Compound  Symmetry  System  Functional  Remark  Result
alpha-pentatantalum trisilicide  -  -  r2SCAN  -  C33 371.3 GPa; C44 101.0 GPa; Hill-averaged Poisson ratio 0.266; longitudinal wave speed cL in a polycrystal 5.481 km/s; S-wave velocity of the polycrystalline material 3.097 km/s; Debye temperature from elastic wave velocities 408.8 K
V7Ir  I4/mmm, #139  -  PBEsol  -  C33 370.8 GPa; C44 67.26 GPa; Hill-averaged Poisson ratio 0.338; longitudinal wave speed cL in a polycrystal 6.211 km/s; S-wave velocity of the polycrystalline material 3.073 km/s; Debye temperature from elastic wave velocities 437.5 K
Ti5Mo4  P-3m1, #164  -  PBEsol  -  C33 260.4 GPa; C44 41.36 GPa; Hill-averaged Poisson ratio 0.374; longitudinal wave speed cL in a polycrystal 5.565 km/s; S-wave velocity of the polycrystalline material 2.499 km/s; Debye temperature from elastic wave velocities 335.8 K
VCo3B2  P6/mmm, #191  -  PBEsol  -  C33 437.1 GPa; C44 200.7 GPa; Hill-averaged Poisson ratio 0.264; longitudinal wave speed cL in a polycrystal 8.109 km/s; S-wave velocity of the polycrystalline material 4.590 km/s; Debye temperature from elastic wave velocities 724.0 K
Li2NbVS4  P-6m2, #187  -  r2SCAN  -  C33 142.4 GPa; C44 50.66 GPa; Hill-averaged Poisson ratio 0.208; longitudinal wave speed cL in a polycrystal 6.569 km/s; S-wave velocity of the polycrystalline material 3.987 km/s; Debye temperature from elastic wave velocities 528.6 K
Sc3Co2Ag3  P-62m, #189  -  HSE06  -  C33 153.2 GPa; C44 37.81 GPa; Hill-averaged Poisson ratio 0.318; longitudinal wave speed cL in a polycrystal 4.679 km/s; S-wave velocity of the polycrystalline material 2.418 km/s; Debye temperature from elastic wave velocities 312.3 K
Zr3B2  P4/mbm, #127  -  HSE06  -  C33 227.6 GPa; C44 101.0 GPa; Hill-averaged Poisson ratio 0.276; longitudinal wave speed cL in a polycrystal 6.353 km/s; S-wave velocity of the polycrystalline material 3.536 km/s; Debye temperature from elastic wave velocities 474.6 K
barium sulfide (BaS)  P6_3/mmc, #194  -  LDA  -  C33 110.4 GPa; C44 30.91 GPa; Hill-averaged Poisson ratio 0.285; longitudinal wave speed cL in a polycrystal 4.240 km/s; S-wave velocity of the polycrystalline material 2.327 km/s; Debye temperature from elastic wave velocities 246.8 K
Ni5CdP  P4/mmm  -  PBEsol  -  C33 270.3 GPa; C44 73.89 GPa; Hill-averaged Poisson ratio 0.334; longitudinal wave speed cL in a polycrystal 5.715 km/s; S-wave velocity of the polycrystalline material 2.853 km/s; Debye temperature from elastic wave velocities 416.8 K
CaLiGa3  I-4m2, #119  fixed CaZnGa3 cell  PBEsol  -  C33 100.8 GPa; C44 36.55 GPa; Hill-averaged Poisson ratio 0.233; longitudinal wave speed cL in a polycrystal 4.753 km/s; S-wave velocity of the polycrystalline material 2.804 km/s; Debye temperature from elastic wave velocities 348.4 K
Y4InS3  I4/mmm, #139  -  HSE06  -  C33 195.0 GPa; C44 33.88 GPa; Hill-averaged Poisson ratio 0.241; longitudinal wave speed cL in a polycrystal 5.347 km/s; S-wave velocity of the polycrystalline material 3.122 km/s; Debye temperature from elastic wave velocities 360.9 K
Sr2NbO4  I4/mmm  -  PBEsol  -  C33 240.0 GPa; C44 55.36 GPa; Hill-averaged Poisson ratio 0.301; longitudinal wave speed cL in a polycrystal 6.396 km/s; S-wave velocity of the polycrystalline material 3.411 km/s; Debye temperature from elastic wave velocities 466.9 K
NaAg2ScCl6  R3, #146  -  PBEsol  -  C33 42.27 GPa; C44 9.20 GPa; Hill-averaged Poisson ratio 0.391; longitudinal wave speed cL in a polycrystal 3.592 km/s; S-wave velocity of the polycrystalline material 1.517 km/s; Debye temperature from elastic wave velocities 179.2 K
MoCo3Si5  I-4m2  -  PBEsol  -  C33 295.2 GPa; C44 92.59 GPa; Hill-averaged Poisson ratio 0.313; longitudinal wave speed cL in a polycrystal 7.358 km/s; S-wave velocity of the polycrystalline material 3.836 km/s; Debye temperature from elastic wave velocities 543.0 K
YCuSi  P63/mmc  -  r2SCAN  -  C33 110.1 GPa; C44 62.71 GPa; Hill-averaged Poisson ratio 0.252; longitudinal wave speed cL in a polycrystal 5.803 km/s; S-wave velocity of the polycrystalline material 3.340 km/s; Debye temperature from elastic wave velocities 416.6 K
LaNiO6Br  P312, #149  -  r2SCAN  not the ground state  C33 193.3 GPa; C44 57.00 GPa
Ni5GaP  P4/mmm, #123  fixed Pd5GaP cell  PBEsol  -  C33 79.21 GPa; C44 32.31 GPa; Hill-averaged Poisson ratio 0.144; longitudinal wave speed cL in a polycrystal 3.655 km/s; S-wave velocity of the polycrystalline material 2.358 km/s; Debye temperature from elastic wave velocities 316.3 K
ordered TiTa0.5Nb0.5CuAl5  I4/mmm, #139  -  HSE06  -  C33 219.7 GPa; C44 73.12 GPa; Hill-averaged Poisson ratio 0.242; longitudinal wave speed cL in a polycrystal 6.576 km/s; S-wave velocity of the polycrystalline material 3.835 km/s; Debye temperature from elastic wave velocities 507.1 K
In2S2Se  R-3m, #166  -  rev-vdW-DF2  -  C33 37.06 GPa; C44 15.86 GPa; Hill-averaged Poisson ratio 0.252
Pd8Li  I4/mmm  on the lattice of Pd8Cu  r2SCAN  -  C33 204.1 GPa; C44 79.14 GPa; Hill-averaged Poisson ratio 0.350; longitudinal wave speed cL in a polycrystal 4.659 km/s; S-wave velocity of the polycrystalline material 2.237 km/s; Debye temperature from elastic wave velocities 306.5 K
Sc2Y2GaN5  R-3m, #166  -  PBEsol0  -  C33 420.2 GPa; C44 112.7 GPa; Hill-averaged Poisson ratio 0.276; longitudinal wave speed cL in a polycrystal 7.882 km/s; S-wave velocity of the polycrystalline material 4.386 km/s; Debye temperature from elastic wave velocities 636.8 K
RuIn2  I4/mcm, #140  fixed RuSn2 cell  HSE06  -  C33 178.5 GPa; C44 71.64 GPa; Hill-averaged Poisson ratio 0.119; longitudinal wave speed cL in a polycrystal 4.097 km/s; S-wave velocity of the polycrystalline material 2.694 km/s; Debye temperature from elastic wave velocities 327.6 K
CsLi2Cl3  P-4m2  on the lattice of CsLi2Br3  PBEsol  -  C33 17.36 GPa; C44 6.56 GPa; Hill-averaged Poisson ratio 0.213; longitudinal wave speed cL in a polycrystal 2.775 km/s; S-wave velocity of the polycrystalline material 1.676 km/s; Debye temperature from elastic wave velocities 179.6 K
ordered In0.5Ga0.25Al0.25P  P3m1, #156  -  r²SCAN+D3(BJ)  -  C33 171.1 GPa; C44 33.99 GPa; Hill-averaged Poisson ratio 0.280; hardness (Vickers, empirical estimate) 6.324 GPa; longitudinal wave speed cL in a polycrystal 5.771 km/s; S-wave velocity of the polycrystalline material 3.188 km/s